{"compound": "amorphous InGaZnO4 quenched at 270 K/ps", "system": "O atom (bonded to 1 In, 1 Ga and 1 Zn; to 1 In, 1 Ga and 2 Zn without the defect; 3.78 Å from the defect) at interstitial H (charge -1; as a hydroxyl; nearest metals Ga at 2.5 Å, Ga at 2.6 Å, Zn at 2.6 Å, Ga at 2.8 Å and Zn at 2.9 Å)", "method": "HSE06 on r2SCAN geometries", "remark": "such values missed their lab check; a learned potential made the glass; it may ionize in a larger cell; metals trap two of the electrons, and in HSE06 such forms are almost never as stable as charge +1", "C_Q(¹⁷O) [MHz]": 3.71}
{"compound": "NH3 adsorbed on Al/Rh-terminated RhAl(110)", "method": "rev-vdW-DF2", "remark": "this method missed its lab check on binding energies", "harmonic free energy of adsorption at 10 Pa and 200 °C [eV]": 0.25, "harmonic free energy of adsorption at 10 Pa and 300 °C [eV]": 0.47, "harmonic free energy of adsorption at 10 Pa and 400 °C [eV]": 0.68}
{"compound": "zinc blende AlN with Yb on 33.3% of the cation sites", "system": "stress-free, one quasi-random Al32Yb16N48 cell", "method": "r2SCAN+rVV10", "volume per cation [Å^3]": 24.61}
{"compound": "a-Si3N4 with 4.3 NH2/nm² and 4.3 NH/nm²", "system": "reaction MoOF4 → MoOF3* + F* at a full inhibitor layer of acetic acid (bound by AcOH + NH2* → C2H3O2* + NH3; 4.3 per nm²), less one molecule per cell,, lateral cell area: 1.16 nm²", "method": "r2SCAN+rVV10", "remark": "not checked against measurements; its edge-sharing tetrahedra may be unusually reactive; one patch of a glass that a learned potential made; other bonds change too; the slab has a lower form", "reaction energy before product desorption, relative to the separated reactants [eV]": -1.61}
{"compound": "polar orthorhombic ZrO2 (space group 29) with a cation-site Ge fraction of 6.25%", "system": "Zr30Ge2O64 SQS (one configuration), (111) film, in-plane strain -2% biaxial, single domain, long axis labelled 1, polarization axis labelled 3 with its sense taken from the fluorite parent", "method": "r2SCAN+rVV10", "remark": "not checked against measurements", "stiffness coefficient C11 [GPa]": 355, "stiffness coefficient C22 [GPa]": 377, "stiffness coefficient C33 [GPa]": 378, "stiffness coefficient C23 [GPa]": 129, "stiffness coefficient C13 [GPa]": 117, "stiffness coefficient C12 [GPa]": 143}
{"compound": "B-tantalum(V) oxide", "system": "Mo dopant on a Ta site", "method": "DD-RSH-CAM", "dNN(Mo–O) at q = +1 [Å]": 1.70, "Mo dopant offset from the lattice site at q = +1 [Å]": 0.03, "dNN(Mo–O) at q = 0 [Å]": 1.70, "Mo dopant offset from the lattice site at q = 0 [Å]": 0.05, "dNN(Mo–O) at q = -1 [Å]": 1.84, "Mo dopant offset from the lattice site at q = -1 [Å]": 0.09}
{"compound": "corundum (aluminium oxide)", "system": "P dopant on an Al site, M_tot = 1 μ_B at q = -3, M_tot = 0 μ_B at q = -4", "method": "DD-r2SCAN", "remark": "one charge is never the lowest (negative U); an unsure charge correction", "transition level (-3/-4) above Ev [eV]": 8.21, "transition level (-3/-4) below Ec [eV]": 1.94}
{"compound": "α-quartz SiO2", "space_group": "P3221", "system": "interstitial Au, net spin 1 μB at charge 0 and 0 μB at charge -1, in a metastable form at charge -1", "method": "DD-r2SCAN", "remark": "one charge is never the lowest (negative U); such values missed their lab check", "vertical transition energy for radiative electron capture, initial charge state 0 [eV]": 2.34, "vertical electron photoionization energy of the defect in charge state -1 [eV]": 5.18, "vertical luminescence energy for valence-band hole capture, initial defect charge -1 [eV]": 5.40, "vertical hole photoionization energy of the defect in charge state 0 [eV]": 8.24}
{"compound": "m-hafnium dioxide", "system": "C dopant on an O site, O site with Hf coordination number 4 and average bond distance 2.20 Å, supercell moment 1 μB for charge +1, 0 μB for charge 0, metastable atomic arrangement for charge +1", "method": "HSE06", "remark": "one charge is never the lowest (negative U); such barriers missed their lab check, and real ones can be far lower", "electron capture barrier Eb (classical, CCD, initial charge state q = +1) [eV]": 0.69, "Marcus barrier for electron capture in charge state +1 [eV]": 0.58}
{"compound": "gas-phase ion-pair formation e⁻ + GaMe2(OH2) → GaMe(OH2)⁺ + CH3⁻ + e⁻", "method": "CCSD(T)//ωB97X-D3(BJ)", "remark": "not checked against measurements", "0 K thermochemical threshold energy [eV]": 8.45}
{"compound": "glassy In2O3", "system": "O atom (bonded to 3 In; 2.86 Å from the defect) at interstitial H (charge -1; as a hydroxyl; nearest metals In at 2.6 Å, In at 2.6 Å, In at 2.8 Å, In at 2.9 Å and In at 3.0 Å)", "method": "HSE06 on r2SCAN geometries", "remark": "such values missed their lab check; a learned potential made the glass; it may ionize in a larger cell; metals trap two of the electrons, and in HSE06 such forms are almost never as stable as charge +1; includes a lasting rearrangement of the glass", "C_Q(¹⁷O) [MHz]": 6.17}
{"compound": "one F atom replacing one O atom in amorphous In-Ga-Zn oxide (In:Ga:Zn atomic ratio 3:2:1)", "system": "original O-site coordination: 1 Ga + 3 In at 1.97, 2.12, 2.19 and 2.22 Å, respectively", "method": "HSE06", "remark": "a learned potential made the glass; not checked against measurements; one site in one model", "reaction energy for filling the oxygen vacancy with ½F2 (charge state 0 → +1, Fermi level at the CBM, negative if favorable) [eV]": -4.78, "reaction energy for filling the oxygen vacancy with ½F2 (charge state +2 → +1, Fermi level at the CBM, negative if favorable) [eV]": -4.63}
{"compound": "ferroelectric LiNbO3", "space_group": "R3c", "system": "Sb on Li's site", "method": "r2SCAN with HSE06 band edges", "remark": "an unsure finite-size correction; the host's gap is unsure", "transition level (+4/+2) above Ev [eV]": 3.43, "transition level (+4/+2) below Ec [eV]": 1.60}
{"compound": "cubic titanium mononitride (TiN)", "space_group": "#225", "system": "uniaxial tension along [111] superimposed on a constant hydrostatic tensile stress of 2 GPa, other stress components relaxed, stress and strain relative to the hydrostatic state", "method": "r2SCAN", "lateral strain normal to both the tensile axis and [1-10] at 1% elongation [%]": -0.2, "lateral strain normal to both the tensile axis and [1-10] at 2.5% elongation [%]": -0.6, "lateral strain normal to both the tensile axis and [1-10] at 5% elongation [%]": -1.1, "lateral strain normal to both the tensile axis and [1-10] at 7.5% elongation [%]": -1.5, "lateral strain normal to both the tensile axis and [1-10] at 10% elongation [%]": -1.9, "lateral strain normal to both the tensile axis and [1-10] at 12.5% elongation [%]": -2.3}
{"compound": "BH2Cl/W(110)", "method": "rev-vdW-DF2", "ΔE_ZPE,ads [eV]": 0.03, "total net Bader charge summed over the adsorbate atoms [e]": -0.78, "ΔΦ upon adsorption (1 adsorbate per 1.14 nm²) [eV]": -0.18, "top harmonic vibrational frequency of the adsorbed species [1/cm]": 1967}
{"compound": "N2 adsorbed on bare AlN(10-10)", "system": "coverage 1.08 per nm², intact", "method": "rev-vdW-DF2//r2SCAN+rVV10", "remark": "not checked against measurements", "adsorption energy (negative if bound) [eV]": -0.41}
{"compound": "Si(100)-(2×1), with one Cl on each dimer atom", "system": "reaction Cl* + Si2H6 → SiH3* + SiH3Cl, 1.18 nm² cell", "method": "HSE06-D3(BJ)//r2SCAN+rVV10", "remark": "not checked against measurements", "reaction energy between isolated reactants and isolated products [eV]": -0.36}
{"compound": "sphalerite-type AlN with Mg and Zr occupying 8.33% and 8.33% of the cation sublattice, respectively", "system": "fully relaxed, single Al40Mg4Zr4N48 SQS", "method": "r2SCAN", "remark": "not checked against measurements", "cell length a [Å]": 4.449}
{"compound": "gas-phase dissociation WCpH → WCp + H", "method": "B2GP-PLYP-D3(BJ)//ωB97X-D3(BJ)", "remark": "not checked against measurements; a ground state's spin is unsure; a structure keeps a stray imaginary mode", "D_0 [eV]": 3.52}
{"compound": "In-Ga-Zn oxide (amorphous, 1:3:2 metal atomic ratio)", "system": "Ga atom (neighbours O at 1.79, 1.81, 1.88 and 1.98 Å; nearest metal Ga at 2.90 Å; 2.81 Å from the defect) at interstitial H (charge +1; as a hydroxyl; nearest metals Zn at 2.4 Å, Zn at 2.5 Å, In at 2.6 Å, Ga at 2.6 Å and In at 2.7 Å)", "method": "r2SCAN", "remark": "such values missed their lab check; a learned potential made the glass", "⁷¹Ga QCC (C_Q) [MHz]": 28.0, "electric field gradient asymmetry parameter": 0.26}
{"compound": "hexagonal tantalum mononitride (TaN)", "space_group": "#187", "system": "migration of the C interstitial, at rest C takes a site of N and pushes that atom out, at the highest saddle for diffusion within the (001) plane, C next to 3 N and 6 Ta", "method": "r2SCAN", "lower C vibrational frequency ħω normal to the jump path in a rigid host lattice [meV]": 64, "higher vibrational energy ħω of C perpendicular to the migration path (host atoms fixed) [meV]": 94}
{"compound": "amorphous ternary oxide containing indium and gallium in a mole ratio of 3 to 1", "system": "In atom (bonded to 5 O; 3.51 Å from the defect) at interstitial H (charge -1; as H on metal; nearest metals In at 1.8 Å, In at 1.9 Å, Ga at 2.8 Å, Ga at 3.2 Å and In at 3.5 Å)", "method": "HSE06 on r2SCAN geometries", "remark": "such values missed their lab check, which had only other elements; a learned potential made the glass; usually not the lowest form at this charge", "indium-115 quadrupolar coupling C_Q [MHz]": -309}
{"compound": "AlN (wurtzite), B content 16.7% of all cation sites, B in alternate (0001) layers only", "system": "no external stress, supercell composition Al40B8N48, one polar domain", "method": "PBEsol", "remark": "not checked against measurements", "stiffness coefficient C11 [GPa]": 369, "stiffness coefficient C12 [GPa]": 130, "stiffness coefficient C13 [GPa]": 114, "stiffness coefficient C33 [GPa]": 383, "stiffness coefficient C44 [GPa]": 118}
{"compound": "orthorhombic LuAl", "space_group": "#57", "system": "relaxed using the r2SCAN functional, c the shortest axis and b the longest", "method": "LAK", "Sharvin conductance per unit area through the (001) plane [×10¹⁵ S/m²]": 0.407, "Sharvin conductance per unit area through the (100) plane [×10¹⁵ S/m²]": 0.249, "Sharvin conductance per unit area through the (010) plane [×10¹⁵ S/m²]": 0.276, "Sharvin conductance per unit area through the (110) plane [×10¹⁵ S/m²]": 0.268, "Sharvin conductance per unit area through the (101) plane [×10¹⁵ S/m²]": 0.346, "Sharvin conductance per unit area through the (011) plane [×10¹⁵ S/m²]": 0.380}